Simulation summary

Compound, System, Method, Minimum Cl-Ti distance between adsorbate Cl and surface Ti [angstrom]
atomic Cl adsorbed on bare TiN(100), coverage 0.86 per nm², r²SCAN+rVV10, 2.35